{"formula": "amorphous oxide with a metal composition of In:Ga:Zn = 3:2:1", "case": "O atom (of a hydroxyl; neighbours Ga at 1.97 Å (which has 5 O), In at 2.22 Å (6 O), In at 2.47 Å (6 O); H at 0.975 Å; 0.97 Å from the defect) at interstitial H (charge +1; as a hydroxyl; nearest metals Ga at 2.4 Å, In at 2.6 Å, Ga at 2.7 Å, Ga at 2.7 Å and In at 3.2 Å)", "xc": "HSE06 on r2SCAN geometries", "remark": "such values missed their lab check; a learned potential made the glass; the sign means little, as η is near 1", "¹⁷O quadrupole coupling constant (C_Q) [MHz]": -5.91, "EFG tensor asymmetry": 0.91}